Calculated properties

Calculations on an O atom (neighbours Ga at 1.84 Å (which has 4 O), Ga at 1.87 Å (4 O), Ga at 2.05 Å (5 O), Zn at 2.37 Å (6 O)) in a-Ga-Zn-O (cation ratio Ga:Zn = 2:1) (quenched, defect-free, sample ID 3, 1 eV broadening applied, energy calibrant: measured ZnO peak) with LAK with a full core hole on r2SCAN geometries (remark: such values missed their lab check; a learned potential made the glass) yield an onset of the O K-edge absorption (where the cross-section reaches 0.25 Mb) of 532.93 eV, a centroid of the O K-edge absorption (over 528 to 548 eV) of 538.68 eV, a peak energy of the O K-edge absorption (1st of 2 peaks) of 534.9 eV and a peak energy of the O K-edge absorption (2nd of 2 peaks) of 539.8 eV.
With r2SCAN with half a core hole, we obtain for an O atom (neighbours Zn at 1.95 Å (which has 4 O), Zn at 1.98 Å (4 O), In at 2.13 Å (5 O), Zn at 2.21 Å (4 O); 2.35 Å from the defect) at an O vacancy (charge +2; the missing O was bonded to 2 In and 2 Zn; nearest metals In at 2.2 Å, Zn at 2.5 Å, Zn at 2.5 Å, Zn at 2.9 Å and Zn at 3.2 Å) in amorphous In-Ga-Zn-O (In:Ga:Zn = 5:1:6) (broadening = 1 eV, energy calibrated to expt. ZnO peak) (remark: such values missed their lab check; a learned potential made the glass; includes a lasting rearrangement of the glass) an onset of the O K-edge absorption (where the cross-section reaches 0.25 Mb) of 531.52 eV, a centroid of the O K-edge absorption (over 528 to 548 eV) of 538.24 eV, a peak energy of the O K-edge absorption (1st of 3 peaks) of 534.6 eV, a peak energy of the O K-edge absorption (2nd of 3 peaks) of 536.7 eV and a peak energy of the O K-edge absorption (3rd of 3 peaks) of 546.9 eV.
With r2SCAN with half a core hole, we obtain for an O atom (neighbours Zn at 1.93 Å (which has 4 O), In at 2.06 Å (5 O), In at 2.19 Å (6 O), In at 2.52 Å (5 O)) in amorphous In-Zn oxide (In:Zn = 1:1) (defect-free, quenched sample 6, rearranged to a lower form, 1 eV broadening, energy scale calibrated to ZnO's measured peak) (remark: such values missed their lab check; a learned potential made the glass) an onset of the O K-edge absorption (where the cross-section reaches 0.25 Mb) of 530.85 eV, a centroid of the O K-edge absorption (over 528 to 548 eV) of 538.31 eV, a peak energy of the O K-edge absorption (1st of 3 peaks) of 532.6 eV, a peak energy of the O K-edge absorption (2nd of 3 peaks) of 538.6 eV and a peak energy of the O K-edge absorption (3rd of 3 peaks) of 544.4 eV.
Calculations on an O atom (neighbours Ga at 1.81 Å (which has 4 O), Zn at 1.90 Å (4 O), Zn at 2.00 Å (3 O); 3.02 Å from the defect) at an O vacancy (charge 0; the missing O was bonded to 2 In, 1 Ga and 1 Zn; nearest metals Zn at 1.4 Å, In at 1.8 Å, In at 2.3 Å, Ga at 2.7 Å and Ga at 3.8 Å) in amorphous In-Ga-Zn-O (In:Ga:Zn = 2:3:1) (broadening = 1 eV, energy calibrated to expt. ZnO peak) with r2SCAN with a full core hole (remark: such values missed their lab check; a learned potential made the glass) yield an onset of the O K-edge absorption (where the cross-section reaches 0.25 Mb) of 532.16 eV, a centroid of the O K-edge absorption (over 528 to 548 eV) of 538.66 eV, a peak energy of the O K-edge absorption (1st of 3 peaks) of 535.5 eV, a peak energy of the O K-edge absorption (2nd of 3 peaks) of 540.7 eV and a peak energy of the O K-edge absorption (3rd of 3 peaks) of 545.6 eV.